rock-salt HfC in Fm-3m, neutral C vacancy, 32-atom cell, C-rich; vdW-DF2 (remark: doubtful: it includes the strain energy of another functional's geometry); formation energy: 1.7 eV